First-principles data

| Crystal | Symmetry | Case | Theory | Remark | Result |
|---|---|---|---|---|---|
| ordered Sn0.75Si0.25C | No. 215 | +1.6% biaxial strain in the (001) plane, other dimensions held | LDA | - | mean distance to the nearest neighbour 2.025 Å; shortest distance from Sn to its first shell of neighbours 2.174 Å; longest distance from Sn to its first shell of neighbours 2.176 Å |
| NiAgIn | No. 156 | on the lattice of NiCuIn | PBEsol | - | mean distance to the nearest neighbour 2.579 Å; mean distance from the Ag site to its 14 nearest neighbours 2.797 Å |
| Nb2ZrO6 | No. 71 | -2.25% biaxial strain in the (001) plane, other dimensions held | PBE | - | mean distance to the nearest neighbour 2.133 Å; shortest distance from O to its first shell of neighbours 2.126 Å; longest distance from O to its first shell of neighbours 2.528 Å |
| GaBiO4 | No. 152 | +3% biaxial strain in the (0001) plane, other dimensions held | PBE | - | mean distance to the nearest neighbour 1.895 Å; shortest distance from Bi to its first shell of neighbours 2.027 Å; longest distance from Bi to its first shell of neighbours 2.040 Å |
| ZnCl2 | - | sheet, -2% biaxial strain in its plane | PBE | - | mean distance to the nearest neighbour 2.470 Å; height between the outermost atoms 2.800 Å; shortest distance from Zn to its first shell of neighbours 2.470 Å; longest distance from Zn to its first shell of neighbours 2.470 Å |
| VCrCl6 | - | 2D sheet | PBEsol | doubtful: the cells may differ in a second way, such as a distortion that only some of them made, so their differences needn't come from the stated change | mean distance to the nearest neighbour 2.329 Å; height between the outermost atoms 2.665 Å; shortest distance from Cl to its first shell of neighbours 2.326 Å; longest distance from Cl to its first shell of neighbours 2.350 Å |
| InAlAsSb | R3m | on the lattice of GaAlAsSb | PBEsol | - | mean distance to the nearest neighbour 2.516 Å; mean distance from the In site to its 4 nearest neighbours 2.634 Å |
| rock salt niobium carbide | No. 225 | on the lattice of NbN | r2SCAN | - | mean distance to the nearest neighbour 2.206 Å; mean distance from the C site to its 6 nearest neighbours 2.206 Å |
| CrNbSe4 | - | sheet, +2.4% biaxial strain in its plane | PBEsol | - | mean distance to the nearest neighbour 2.494 Å; height between the outermost atoms 3.226 Å; shortest distance from Cr to its first shell of neighbours 2.477 Å; longest distance from Cr to its first shell of neighbours 2.510 Å |
| Mg2CrMoO8 | No. 38 | -2.25% uniaxial strain along [100], other dimensions held | PBEsol | - | mean distance to the nearest neighbour 1.753 Å; shortest distance from O to its first shell of neighbours 1.614 Å; longest distance from O to its first shell of neighbours 1.792 Å |
| SRO | No. 140 | -2.4% biaxial strain in the (100) plane, other dimensions held | PBE | - | mean distance to the nearest neighbour 2.076 Å; shortest distance from O to its first shell of neighbours 1.960 Å; longest distance from O to its first shell of neighbours 1.977 Å |
| LiFe2ZnAs2 | No. 51 | +2% biaxial strain in the (001) plane, other dimensions held | PBEsol | - | mean distance to the nearest neighbour 2.422 Å; shortest distance from As to its first shell of neighbours 2.343 Å; longest distance from As to its first shell of neighbours 2.838 Å |
| TiGaSb | No. 43 | +0.75% shear strain between [001] and [010] | PBEsol | - | mean distance to the nearest neighbour 2.730 Å; shortest distance from Ti to its first shell of neighbours 2.718 Å; longest distance from Ti to its first shell of neighbours 3.476 Å |
| yttrium dialuminide | No. 227 | on the lattice of CaAl2 | PBEsol | - | mean distance to the nearest neighbour 2.972 Å; mean distance from the Y site to its 16 nearest neighbours 3.332 Å |
| NaLaZr2O6 | I-42m | +3% biaxial strain in the (001) plane, other dimensions held | PBE | - | mean distance to the nearest neighbour 2.227 Å; shortest distance from Na to its first shell of neighbours 2.756 Å; longest distance from Na to its first shell of neighbours 2.953 Å |
| Ca2ScNbO6 | No. 123 | on the lattice of Sr2ScNbO6 | r2SCAN | - | mean distance to the nearest neighbour 2.128 Å; mean distance from the Ca site to its 12 nearest neighbours 2.885 Å |